{"compound": "Ag5Mg5Ca2", "space_group": "No. 47", "method": "DFT-r2SCAN", "unscreened plasma energy of free electrons [eV]": 5.96, "least unscreened plasma energy over polarisations [eV]": 5.25, "lowest plasmon [eV]": 8.82, "plasmonic quality −ε1/ε2 at 633 nm": 2.3, "sunlight absorbed by an opaque piece [%]": 18, "daylight through a 10 nm film [%]": 45}
{"compound": "BiSb3", "space_group": "No. 166", "method": "r2SCAN+rVV10", "unscreened plasma energy of free electrons [eV]": 1.76, "least unscreened plasma energy over polarisations [eV]": 1.68, "lowest plasmon [eV]": 15.05, "plasmonic quality −ε1/ε2 at 633 nm": 0.06, "sunlight absorbed by an opaque piece [%]": 30, "daylight through a 10 nm film [%]": 8}
{"compound": "Al3Ga2Sc2", "space_group": "No. 12", "method": "DFT-r2SCAN", "unscreened plasma energy of free electrons [eV]": 4.24, "least unscreened plasma energy over polarisations [eV]": 3.53, "lowest plasmon [eV]": 14.77, "sunlight absorbed by an opaque piece [%]": 40, "daylight through a 10 nm film [%]": 20, "width of hyperbolic range [eV]": 0.00}
{"compound": "Al3Co", "space_group": "No. 62", "method": "DFT-r2SCAN", "unscreened plasma energy of free electrons [eV]": 2.78, "least unscreened plasma energy over polarisations [eV]": 2.50, "lowest plasmon [eV]": 17.91, "sunlight absorbed by an opaque piece [%]": 49, "daylight through a 10 nm film [%]": 23, "width of hyperbolic range [eV]": 0.00}
{"compound": "Ga3AgHf2", "space_group": "No. 8", "method": "DFT-r2SCAN", "unscreened plasma energy of free electrons [eV]": 3.49, "least unscreened plasma energy over polarisations [eV]": 2.93, "lowest plasmon [eV]": 15.21, "sunlight absorbed by an opaque piece [%]": 46, "daylight through a 10 nm film [%]": 23, "width of hyperbolic range [eV]": 0.00}
{"compound": "CaNi2Zn3", "space_group": "P6/mmm", "method": "DFT-r2SCAN", "unscreened plasma energy of free electrons [eV]": 4.62, "least unscreened plasma energy over polarisations [eV]": 3.63, "lowest plasmon [eV]": 12.52, "plasmonic quality −ε1/ε2 at 633 nm": 0.43, "sunlight absorbed by an opaque piece [%]": 35, "daylight through a 10 nm film [%]": 33}
{"compound": "TiAl3", "space_group": "P63/mmc", "method": "DFT-r2SCAN", "unscreened plasma energy of free electrons [eV]": 4.47, "lowest plasmon [eV]": 16.83, "sunlight absorbed by an opaque piece [%]": 44, "daylight through a 10 nm film [%]": 21, "width of hyperbolic range [eV]": 0.00, "mean interband ε2 from 800 to 2500 nm": 31}
{"compound": "Ir4RuCo3", "space_group": "No. 123", "method": "DFT-r2SCAN", "unscreened plasma energy of free electrons [eV]": 6.12, "least unscreened plasma energy over polarisations [eV]": 4.37, "plasmonic quality −ε1/ε2 at 633 nm": 0.61, "sunlight absorbed by an opaque piece [%]": 23, "daylight through a 10 nm film [%]": 9, "width of hyperbolic range [eV]": 0.00}
{"compound": "BaPd2As", "space_group": "I41/amd", "method": "r2SCAN+rVV10", "unscreened plasma energy of free electrons [eV]": 2.77, "least unscreened plasma energy over polarisations [eV]": 2.07, "lowest plasmon [eV]": 9.39, "sunlight absorbed by an opaque piece [%]": 58, "daylight through a 10 nm film [%]": 44, "width of hyperbolic range [eV]": 0.17}
{"compound": "In3Ho5", "space_group": "No. 193", "method": "DFT-r2SCAN", "unscreened plasma energy of free electrons [eV]": 1.74, "least unscreened plasma energy over polarisations [eV]": 1.65, "lowest plasmon [eV]": 12.63, "plasmonic quality −ε1/ε2 at 633 nm": 0.12, "sunlight absorbed by an opaque piece [%]": 46, "daylight through a 10 nm film [%]": 32}
{"compound": "ZnMoTi2", "space_group": "No. 123", "method": "DFT-r2SCAN", "unscreened plasma energy of free electrons [eV]": 4.55, "least unscreened plasma energy over polarisations [eV]": 4.00, "lowest plasmon [eV]": 15.52, "sunlight absorbed by an opaque piece [%]": 39, "daylight through a 10 nm film [%]": 14, "width of hyperbolic range [eV]": 0.00}
{"compound": "NiLaPN", "space_group": "No. 129", "method": "DFT-r2SCAN", "unscreened plasma energy of free electrons [eV]": 3.53, "least unscreened plasma energy over polarisations [eV]": 2.52, "lowest plasmon [eV]": 15.28, "sunlight absorbed by an opaque piece [%]": 61, "daylight through a 10 nm film [%]": 52, "width of hyperbolic range [eV]": 0.20}
{"compound": "Au3PdSr2Ge4", "space_group": "No. 115", "method": "DFT-r2SCAN", "unscreened plasma energy of free electrons [eV]": 4.93, "least unscreened plasma energy over polarisations [eV]": 3.51, "lowest plasmon [eV]": 12.99, "plasmonic quality −ε1/ε2 at 633 nm": 0.74, "sunlight absorbed by an opaque piece [%]": 36, "daylight through a 10 nm film [%]": 41}
{"compound": "V3Mn3Si2", "space_group": "R32", "method": "DFT-r2SCAN", "unscreened plasma energy of free electrons [eV]": 3.41, "least unscreened plasma energy over polarisations [eV]": 3.20, "lowest plasmon [eV]": 20.73, "sunlight absorbed by an opaque piece [%]": 41, "daylight through a 10 nm film [%]": 14, "width of hyperbolic range [eV]": 0.00}
{"compound": "Pd7YSb2", "space_group": "No. 139", "method": "DFT-r2SCAN", "unscreened plasma energy of free electrons [eV]": 4.19, "least unscreened plasma energy over polarisations [eV]": 4.11, "plasmonic quality −ε1/ε2 at 633 nm": 0.04, "sunlight absorbed by an opaque piece [%]": 43, "daylight through a 10 nm film [%]": 21, "width of hyperbolic range [eV]": 0.00}
{"compound": "Pd4AgGa", "space_group": "Cmmm", "method": "DFT-r2SCAN", "unscreened plasma energy of free electrons [eV]": 5.55, "least unscreened plasma energy over polarisations [eV]": 4.80, "plasmonic quality −ε1/ε2 at 633 nm": 0.57, "sunlight absorbed by an opaque piece [%]": 34, "daylight through a 10 nm film [%]": 31, "width of hyperbolic range [eV]": 0.00}
{"compound": "CaYIn2", "space_group": "P4/mmm", "method": "DFT-r2SCAN", "unscreened plasma energy of free electrons [eV]": 4.71, "lowest plasmon [eV]": 11.93, "sunlight absorbed by an opaque piece [%]": 40, "daylight through a 10 nm film [%]": 18, "width of hyperbolic range [eV]": 0.00, "mean interband ε2 from 800 to 2500 nm": 21}
{"compound": "Y2Ir4GeSi3", "space_group": "P-4m2", "method": "DFT-r2SCAN", "unscreened plasma energy of free electrons [eV]": 4.03, "least unscreened plasma energy over polarisations [eV]": 2.18, "lowest plasmon [eV]": 19.56, "plasmonic quality −ε1/ε2 at 633 nm": 0.07, "sunlight absorbed by an opaque piece [%]": 45, "daylight through a 10 nm film [%]": 29}
{"compound": "Zr2Au3Al", "space_group": "Fmmm", "method": "DFT-r2SCAN", "unscreened plasma energy of free electrons [eV]": 4.72, "least unscreened plasma energy over polarisations [eV]": 2.93, "lowest plasmon [eV]": 13.25, "plasmonic quality −ε1/ε2 at 633 nm": 0.27, "sunlight absorbed by an opaque piece [%]": 39, "daylight through a 10 nm film [%]": 22}
{"compound": "AlV8Ta3", "space_group": "No. 156", "method": "DFT-r2SCAN", "unscreened plasma energy of free electrons [eV]": 2.71, "least unscreened plasma energy over polarisations [eV]": 1.55, "lowest plasmon [eV]": 20.03, "sunlight absorbed by an opaque piece [%]": 37, "daylight through a 10 nm film [%]": 15, "width of hyperbolic range [eV]": 0.00}
{"compound": "NiZrB4", "space_group": "No. 55", "method": "DFT-r2SCAN", "unscreened plasma energy of free electrons [eV]": 3.04, "least unscreened plasma energy over polarisations [eV]": 2.62, "lowest plasmon [eV]": 21.72, "sunlight absorbed by an opaque piece [%]": 48, "daylight through a 10 nm film [%]": 31, "width of hyperbolic range [eV]": 0.00}
{"compound": "Ni4Y3Si4", "space_group": "No. 71", "method": "DFT-r2SCAN", "unscreened plasma energy of free electrons [eV]": 2.79, "least unscreened plasma energy over polarisations [eV]": 2.41, "lowest plasmon [eV]": 16.54, "sunlight absorbed by an opaque piece [%]": 51, "daylight through a 10 nm film [%]": 27, "width of hyperbolic range [eV]": 0.00}
{"compound": "Os2GdGeSi", "space_group": "No. 107", "method": "DFT-r2SCAN", "unscreened plasma energy of free electrons [eV]": 4.52, "least unscreened plasma energy over polarisations [eV]": 3.98, "lowest plasmon [eV]": 19.40, "sunlight absorbed by an opaque piece [%]": 50, "daylight through a 10 nm film [%]": 37, "width of hyperbolic range [eV]": 0.00}
{"compound": "InZnPd6", "space_group": "No. 123", "method": "DFT-r2SCAN", "unscreened plasma energy of free electrons [eV]": 5.62, "least unscreened plasma energy over polarisations [eV]": 5.53, "plasmonic quality −ε1/ε2 at 633 nm": 0.42, "sunlight absorbed by an opaque piece [%]": 34, "daylight through a 10 nm film [%]": 23, "width of hyperbolic range [eV]": 0.00}